{"compound": "Zr3Ti3Hg2", "space_group": "R32", "method": "vdW-DF-C09", "remark": "without LO-TO splitting", "highest Γ-point phonon frequency [cm^-1]": 300}
{"compound": "Ba2SnTiO6", "space_group": "Fm-3m", "system": "+2% biaxial strain in the (001) plane", "method": "GGA-PBE", "remark": "without LO-TO splitting", "highest Γ-point phonon frequency [cm^-1]": 694}